Compound, Symmetry, Case, Method, Remark, Mean electron mass [electron masses]
C7H7ClO4, P-1, at a pressure of 0.5 GPa, mBJ, doubtful, 8.42
CO2-III, Cmce, at 4 GPa, PBEsol+D3, -, 1.24
InB4PSb4, I-4, -, DFT-r2SCAN, -, 0.36
CAl4Cl6O, R3m, -, DFT-r2SCAN, -, 1.66